Computed values

| Compound | Symmetry | Case | Functional | Remark | Result |
|---|---|---|---|---|---|
| gaseous GaHFCl | - | name: chlorofluorohydridogallium | G0W0@ωB97X-D3(BJ)//ωB97X-D3(BJ) | not checked against measurements | binding energy of occupied level 8 (counted from the highest, with levels of like energy grouped) 25.2 eV; binding energy of occupied level 9 (counted from the highest, with levels of like energy grouped) 28.1 eV; binding energy of occupied level 10 (counted from the highest, with levels of like energy grouped) 28.1 eV; binding energy of occupied level 11 (counted from the highest, with levels of like energy grouped) 35.8 eV |
| bare W(110) | - | band of the C-H stretch of CH bonded to two C and two W (mixed with the C-H stretch of CH bonded to two C and W; one mode per cell) at the reacting site after the step aniline → NHPh* + H* (aniline dissociates at a bond to H), 1.1 nm² cell | DFT (PBEsol) | such values missed their lab check in r2SCAN+rVV10; the product may have lower forms | harmonic wavenumber 2948 cm-1 |
| hexagonal Co | P6₃/mmc | Fᵢ, ferromagnetic host, a further low-energy position, fluorine adjacent to 4 cobalt atoms, 1.49 Å from the closest cobalt site of the undistorted lattice | RPBE | - | Bader charge of F -0.72 e; Bader volume of F 7.7 Å³; magnetic moment of F 0.11 μB; change in total magnetic moment from the perfect crystal 0.4 μB |
| Si-N bond-breaking reaction in wet etching of silicon nitride by aqueous H₃PO₄ plus H₃O⁺ (cluster model Si(OH)₃-NH₂) | - | associative reaction path, 1 M etchant as a preformed complex, 3 added explicit waters | ωB97M-V/C-PCM//B3LYP-D4 | this method missed its lab check; the change with temperature is unreliable; ωB97M-V's Si-N barriers are far below those from measured etch rates | log10 of the Eyring rate per bond in s⁻¹ (80 °C, 1 mol/L of preassociated etchant) 8.9; log10 of the Eyring rate per bond in s⁻¹ (160 °C, 1 mol/L of preassociated etchant) 9.4 |
| O vacancy occupied by a single H atom in amorphous In-W-Zn-O (In:W:Zn = 3:1:2) | - | charge state +1, H bonded to two In atoms (1.80 and 2.35 Å), closest O 2.79 Å away from H | r2SCAN meta-GGA | a learned potential made the glass; this method's wavenumbers just missed their lab check | highest harmonic wavenumber of H 1475 cm-1; Bader charge of H -0.41 e |
| monoclinic HfO2(001) on amorphous SiO2 | - | O atom (bonded to 2 Si at 1.60 to 1.61 Å with an angle of 145°; 7.5 Å from the defect's centre; 4.9 Å into the amorphous SiO2 from the other interface) at interstitial H (charge +1; 1.3 Å into the amorphous SiO2 from the interface) in a stack | HSE06 ΔSCF | atoms' shifts narrowly missed their lab check; one small model of the interface; includes this model's interface dipole | core-level O 1s binding-energy shift (relative to the mean line inside the monoclinic HfO2 without the defect) 1.93 eV |
| unmodified platinum (111) | - | ordered monolayer of the phosphonic acid C10H6F17O3P (R-PO(OH)2 → RPO3* + H2, R = 1H,1H,2H,2H-perfluorodecyl), molecular coverage 3.75 nm⁻², 1 per periodic cell | BEEF-vdW on rev-vdW-DF2 geometries | not checked against measurements | reaction energy per molecule (from the uncoated surface and the gas, negative if favourable) -0.04 eV; work function of the uncoated surface 5.92 eV |
| Ga at the metal/ceramic-type coincidence boundary joining Cu(111) to the Si-terminated (111) face of 3C-SiC | - | areal solute density 1/0.72 nm⁻², commensurate 13:9 surface cells, θ = 13.9°, ε(SiC) = -1.4%, -1.4% | RPBE | not checked against measurements; an idealized interface, with no sites tried inside the SiC | segregation energy from a substitutional site in bulk Cu (negative if bound) (most stable site) -0.07 eV |